DD-PBE0 on HSE06 geometries predicts that a complex of Ta incorporated on the Hf sublattice and Ba incorporated on the Hf sublattice in monoclinic hafnium dioxide (charge -2, spin 1/2, about C1 symmetry, nucleus: Hf with 7 O at 2.05 to 2.25 Å, 3.49 Å from the atom with the most spin) (remark: hardly checked against measurements for such a metal; the isotropic part lacks core polarization) has a Hf-177 isotropic HFCC of 6.76 MHz and a ¹⁷⁷Hf anisotropic hyperfine parameter b (A∥ = a + 2b) of -0.26 MHz.